## trigonal Zn2SrF6 (space group P-31m, trigonal)
PET-MAD-S 1.6 (machine-learned potential) results
bulk modulus B_0: 74 GPa

## tetragonal ordered In0.25Ga0.25Al0.5Sb (space group P-4m2, tetragonal)
DFT-PBEsol results
bulk modulus B_0: 51 GPa

## tetragonal AlCd2LiSe4 (space group I-42m, tetragonal)
PET-MAD-S 1.6 (machine-learned potential) results
bulk modulus B_0: 43 GPa

## monoclinic ordered Nb2Mo0.5W0.5CN2 (space group Cm, monoclinic)
PET-MAD-S 1.6 (machine-learned potential) results
bulk modulus B_0: 264 GPa